compound & space group & system & functional & result \\
\hline
tetragonal ordered Ga$_{0.5}$Al$_{0.5}$P & P$\bar{4}$m2, no. 115 & +3% uniaxial deformation along [100] & SevenNet-0 (machine-learned potential) & strain energy E$_s$ 4.917 meV per atom; tension-positive uniaxial stress 2.616 GPa \\
tetragonal Sr$_6$CN$_2$Te & P4/mmm, no. 123 & under 6 GPa & DFT-PBEsol & atomic volume 22.9 Å³/atom \\
titanium ditelluride (TiTe$_2$) & - & two-dimensional crystal & SevenNet-l3i5 (machine-learned potential) & E$_{form}$ -0.73 eV atom⁻¹ \\
tetragonal Ga-Ir compound Ga$_2$Ir & P4/mmm, no. 123 & in the Ga$_2$Cu lattice & DFT-PBEsol & mean NN distance 2.502 Å; average Ir-site bond length (8 nearest neighbors) 2.502 Å \\
orthorhombic Mn$_4$GaAlB$_4$ (manganese gallium aluminum boride) & Cmmm, no. 65 & +1% isotropic strain within the (010) plane & MACE-MPA-0 (machine-learned potential) & atomic volume 9.3 Å³/atom \\
trigonal Ru-Ir compound Ru$_6$Ir & P$\bar{3}$m1, no. 164 & under 3 GPa & DFT-PBEsol & unit-cell parameter a 2.686 Å; lattice constant c 29.80 Å; density ρ 14.25 g/cc; mean NN distance 2.621 Å; minimum first-shell coordination distance d$_{min}$ of Ru 2.593 Å; first-shell Ru bond distance (max.) 2.686 Å \\
monoclinic PtSTe & Cm, no. 8 & - & PBE+D3(BJ) & E$_{form}$ -0.36 eV atom⁻¹ \\
Sn5SSe4 & R-3m & - & DFT-PBE & E$_{form}$ -0.43 eV atom⁻¹ \\